Calculated properties

compound & space group & functional & spin splitting between the valence band edges [eV] & opposite-spin conduction band edge above the CBM [eV] \\
\hline
monoclinic K$_3$CdPu$_2$O$_9$ & Cm, No. 8 & r²SCAN+U & 0.59 & 0.23 \\
trigonal KCdNpCl$_6$ & P$\bar{3}$1c, No. 163 & r²SCAN+U & 2.10 & 0.10 \\
monoclinic KPb$_2$NpBr$_8$ & P2/m, No. 10 & r²SCAN+U & 0.88 & 0.04 \\
Cs13Nb2In6As10 & P-1 & r²SCAN+rVV10 & 0.98 & 0.19 \\
tetragonal Cs$_3$NbCl$_7$ & P4/mbm, No. 127 & r²SCAN+rVV10 & 1.77 & 0.45 \\
monoclinic Rb$_2$KGdI$_6$ & C2, No. 5 & r²SCAN+rVV10 & 0.07 & 0.89 \\
CsHgPuSe3 & Cmcm & r²SCAN+rVV10 & 1.17 & 0.22 \\
MgVP4O12 & C2/c & r²SCAN+U & 3.63 & 0.09 \\